* am-SiO2 with 4.1 F per nm² of surface, ligand transfer F* + Si(CH3)4 → CH3* + SiF(CH3)3, which hands CH3 to a top Si atom (originally bonded to 3 O and 1 F), in-plane supercell area: 1.45 nm2: r2SCAN+rVV10 (remark: not checked against measurements; one patch of a glass that a learned potential made) adsorption energy before reaction (negative if bound) -0.48 eV, reaction energy (from the separated reactants to the separated products) -0.22 eV, reaction energy (from the separated reactants to the adsorbed products, before desorption) -0.53 eV, desorption energy of the gaseous product 0.31 eV